the elementary step CH3NH2* + * → CH3NH* + H* on Ru(0001) was studied in rev-vdW-DF2 (remark: not checked against measurements), where its reaction energy (each species adsorbed separately) equals -0.19 eV.
Within optB88-vdW//rev-vdW-DF2, the elementary step N(CH3)2* + * → CH3NCH2* + H* on Mo(321) (remark: not checked against measurements) is found to have a reaction energy (each species adsorbed separately) of -0.24 eV.